First-principles data

ordered In0.25Al0.75P0.75Sb0.25 in Pmm2, No. 25 by DFT (PBEsol) (remark: doubtful) -> directionally averaged hole effective mass (harmonic mean) 0.252 m₀
NbS2 in R-3m, -3% uniaxial strain along [11-20] by SCAN+rVV10 -> density of states within about 0.2 eV of the Fermi energy 0.547 states/eV per atom, mean magnitude of the group velocity on the Fermi surface 4.797 10⁵ m/s
Ti5Al in Cmmm, No. 65, biaxially strained by -1.6% in the (001) plane by v2-sregTM (remark: doubtful: the average over energy may be far from the value at the Fermi level itself, and can even change the other way) -> density of states within about 0.2 eV of the Fermi energy 1.258 states/eV per atom
Cu7Ag in Fm-3m, No. 225 by PET-OMat-S (machine-learned potential) -> V/N 12.6 Å^3/atom
gallium antimonide in Pa-3, No. 205 by DFT (r2SCAN) -> V/N 26.5 Å^3/atom
V6TeSe in P3, at 12 GPa by SCAN -> density of states within about 0.4 eV of the Fermi energy 0.547 states/eV per atom
Ni12AlAgCu2 in P-1, No. 2, biaxially strained by +3% in the (010) plane, cell otherwise fixed by DFT (r2SCAN) -> density of states within about 0.4 eV of the Fermi energy 0.985 states/eV per atom, electron spin polarization in an energy window around EF -64.21 %, largest single-site spin moment (m_max) 0.738 μ_B, energy relative to the unstrained structure 25.22 meV atom⁻¹, mean in-plane stress σ∥ (positive = tensile) 11.15 GPa
Ti3NiRh2 in P4/mmm, No. 123 by PET-OMat-S (machine-learned potential) (remark: without LO-TO splitting) -> highest Γ-point phonon frequency 258 1/cm